Calculated properties

- the reaction W(CO)6(g) + 18 H2(g) → W(s) + 6 CH4(g) + 6 H2O(g): ωB97M-V with measured sublimation enthalpies (remark: this method missed its lab check) enthalpy change of the reaction at 298 K -11.11 eV